Computed values

| Crystal | Symmetry | Theory | Mean Bader basin volume (Gd) [Å³] | Mean Bader basin volume (Ta) [Å³] | Mean Bader basin volume (Si) [Å³] |
|---|---|---|---|---|---|
| GdTaSi | P4/nmm | r2SCAN | 20.1 | 17.7 | 25.3 |